We ran LAK on r2SCAN geometries on an O atom (bonded to 2 In and 1 Ga at 1.88 to 2.35 Å) in amorphous InGaZnO4 quenched at 3 K/ps (melt-quench model no. 3, without defects) (remark: such values missed their lab check; a learned potential made the glass; the sign means little, as η is near 1) and found that its ¹⁷O quadrupole coupling C_Q (eQV_zz/h) is 4.20 MHz.
We ran LAK on r2SCAN geometries on an O atom (bonded to 3 Zn; 3.41 Å from the defect) at an O vacancy (charge 0; the missing O was bonded to 2 Ga and 2 Zn; nearest metals Ga at 1.4 Å, Ga at 1.6 Å, Zn at 2.1 Å, Zn at 2.5 Å and Zn at 3.3 Å) in amorphous InGaZnO_x (In/Ga/Zn molar ratio 1/3/6) (remark: such values missed their lab check; a learned potential made the glass) and found that its ¹⁷O quadrupole coupling C_Q (eQV_zz/h) is 4.00 MHz.
When an O atom (bonded to 1 In and 2 Ga; 3.37 Å from the defect) at interstitial H (charge +1; as a hydroxyl; nearest metals Zn at 2.4 Å, In at 2.6 Å, In at 2.7 Å, Zn at 2.8 Å and Ga at 2.9 Å) in amorphous InGaZnO_x (In/Ga/Zn molar ratio 2/2/1) is calculated with LAK on r2SCAN geometries (remark: such values missed their lab check; a learned potential made the glass), the ¹⁷O quadrupole coupling C_Q (eQV_zz/h) is 5.24 MHz.
We ran DFT-r2SCAN on an O atom (bonded to 1 In and 2 Ga at 1.81 to 2.16 Å) (the lower in coupling of 2 such) in amorphous In-Ga-O with In:Ga = 1:1 (melt-quench model no. 4, without defects) (remark: such values missed their lab check; a learned potential made the glass) and found that its ¹⁷O quadrupole coupling C_Q (eQV_zz/h) is 3.96 MHz and its electric field gradient asymmetry parameter is 0.36.
When an O atom (bonded to 1 In, 1 Ga and 2 Zn at 1.84 to 2.27 Å) in amorphous InGaZnO_x (In/Ga/Zn molar ratio 4/2/3) (melt-quench model no. 5, without defects) is calculated with LAK on r2SCAN geometries (remark: such values missed their lab check; a learned potential made the glass), the ¹⁷O quadrupole coupling C_Q (eQV_zz/h) is -4.39 MHz.
When an O atom (bonded to 1 Ga and 2 Zn; 2.76 Å from the defect) at an O vacancy holding one H (charge +1; as H on metal; the missing O was bonded to 1 In, 1 Ga and 1 Zn; nearest metals Zn at 1.8 Å, In at 2.2 Å, Ga at 2.7 Å, Zn at 3.3 Å and Zn at 3.7 Å) in amorphous In-Ga-Zn oxide (In:Ga:Zn = 1:3:2) is calculated with LAK on r2SCAN geometries (remark: such values missed their lab check; a learned potential made the glass), the ¹⁷O quadrupole coupling C_Q (eQV_zz/h) is 3.85 MHz.
We ran HSE06 on r2SCAN geometries on an O atom (bonded to 3 Ga; 3.10 Å from the defect) at an O vacancy (charge +2; the missing O was bonded to 4 Ga; nearest metals Ga at 1.9 Å, Ga at 2.1 Å, Ga at 2.4 Å, Ga at 2.6 Å and Ga at 3.1 Å) in Ga2O3 with an amorphous structure (remark: such values missed their lab check; a learned potential made the glass) and found that its ¹⁷O quadrupole coupling C_Q (eQV_zz/h) is 5.36 MHz.
We ran LAK on r2SCAN geometries on an O atom (bonded to 3 In and 1 Zn; 2.94 Å from the defect) at an O vacancy (charge 0; the missing O was bonded to 3 In and 1 Zn; nearest metals Zn at 1.9 Å, In at 2.1 Å, In at 2.2 Å, In at 2.7 Å and Zn at 3.3 Å) in amorphous In-Zn oxide (In:Zn = 1:1) (remark: such values missed their lab check; a learned potential made the glass; the structure isn't a minimum in HSE06; it may ionize in a larger cell) and found that its ¹⁷O quadrupole coupling C_Q (eQV_zz/h) is -2.45 MHz.
We ran r2SCAN with semicore states on an O atom (bonded to 4 In at 2.16 to 2.28 Å) in amorphous InGaZnO_x (In/Ga/Zn molar ratio 4/1/1) (melt-quench model no. 2, without defects) (remark: such values missed their lab check; a learned potential made the glass) and found that its ¹⁷O quadrupole coupling C_Q (eQV_zz/h) is 2.68 MHz.
We ran r2SCAN with semicore states on an O atom (bonded to 3 In and 1 Zn at 1.96 to 2.19 Å) in amorphous InGaZnO_x (In/Ga/Zn molar ratio 2/1/2) (melt-quench model no. 2, without defects) (remark: such values missed their lab check; a learned potential made the glass) and found that its ¹⁷O quadrupole coupling C_Q (eQV_zz/h) is 2.57 MHz.
When an O atom (bonded to 1 Ga and 2 Zn at 1.82 to 1.94 Å) in amorphous In-Ga-Zn oxide (In:Ga:Zn = 1:1:4) (defect-free, quenched sample 4) is calculated with LAK on r2SCAN geometries (remark: such values missed their lab check; a learned potential made the glass), the ¹⁷O quadrupole coupling C_Q (eQV_zz/h) is 5.19 MHz.
When an O atom (bonded to 1 In and 2 Ga at 1.84 to 2.09 Å) in amorphous In-Ga-O with In:Ga = 1:5 (melt-quench model no. 1, without defects) is calculated with HSE06 on r2SCAN geometries (remark: such values missed their lab check; a learned potential made the glass), the ¹⁷O quadrupole coupling C_Q (eQV_zz/h) is 5.26 MHz.
We ran DFT-r2SCAN on an O atom (bonded to 3 In; to 4 In without the defect; 2.26 Å from the defect) at an O vacancy (charge +2; the missing O was bonded to 3 In and 1 Zn; nearest metals Zn at 2.1 Å, In at 2.2 Å, In at 2.3 Å, In at 2.3 Å and Ga at 3.4 Å) in amorphous In-Ga-Zn oxide (In:Ga:Zn = 10:1:1) (remark: such values missed their lab check; a learned potential made the glass) and found that its ¹⁷O quadrupole coupling C_Q (eQV_zz/h) is 3.82 MHz and its electric field gradient asymmetry parameter is 0.65.
When an O atom (bonded to 2 In and 1 Ga; 3.08 Å from the defect) at interstitial H (charge -1; as a hydroxyl; nearest metals Ga at 2.5 Å, Ga at 2.6 Å, In at 2.8 Å, Ga at 3.1 Å and Ga at 3.1 Å) in amorphous InGaZnO_x (In/Ga/Zn molar ratio 2/1/1) is calculated with HSE06 on r2SCAN geometries (remark: such values missed their lab check; a learned potential made the glass; it may ionize in a larger cell; metals trap two of the electrons, and in HSE06 such forms are almost never as stable as charge +1; includes a lasting rearrangement of the glass), the ¹⁷O quadrupole coupling C_Q (eQV_zz/h) is 4.32 MHz.
When an O atom (bonded to 2 In and 2 Zn; 3.70 Å from the defect) at an O vacancy holding one H (charge +1; as H on metal; the missing O was bonded to 2 In, 1 Ga and 1 Zn; nearest metals In at 2.0 Å, In at 2.2 Å, Zn at 2.5 Å, Ga at 2.8 Å and Zn at 3.6 Å) in amorphous InGaZnO_x (In/Ga/Zn molar ratio 5/1/3) is calculated with LAK on r2SCAN geometries (remark: such values missed their lab check; a learned potential made the glass; the structure isn't a minimum in HSE06; the sign means little, as η is near 1), the ¹⁷O quadrupole coupling C_Q (eQV_zz/h) is -2.23 MHz.
We ran LAK on r2SCAN geometries on an O atom (bonded to 4 In; 3.49 Å from the defect) (the lower in coupling of 2 such) at interstitial H (charge +1; as a hydroxyl; nearest metals In at 2.4 Å, In at 2.4 Å, In at 2.8 Å, In at 2.9 Å and In at 3.3 Å) in In2O3 with an amorphous structure (remark: such values missed their lab check; a learned potential made the glass; the sign means little, as η is near 1) and found that its ¹⁷O quadrupole coupling C_Q (eQV_zz/h) is -2.24 MHz.